ZrZnN2 [P6_3mc] by AFQMC on cohesion (against r2SCAN) -> correction by AFQMC to the cohesive energy 0.12 eV per atom
GeBO3 [Cm] by AFQMC on cohesion (against r2SCAN) -> correction by AFQMC to the cohesive energy -0.03 eV per atom
NbTiMg2O5N [P1] by AFQMC on cohesion (against r2SCAN) -> correction by AFQMC to the cohesive energy -0.04 eV per atom
LiPN2 [I-42d] by AFQMC on cohesion (against r2SCAN) -> correction by AFQMC to the cohesive energy 0.04 eV per atom
AlB4O6N [F-43m] by AFQMC on cohesion (against r2SCAN) -> correction by AFQMC to the cohesive energy -0.02 eV per atom
Cs4OHI3 [P4mm] by AFQMC on cohesion (against r2SCAN) -> correction by AFQMC to the cohesive energy 0.09 eV per atom
cubic CaTiO3 [Pm-3m] by AFQMC on cohesion (against r2SCAN) -> correction by AFQMC to the cohesive energy -0.14 eV per atom
BeScON [P3m1] by AFQMC on cohesion (against r2SCAN) -> correction by AFQMC to the cohesive energy -0.10 eV per atom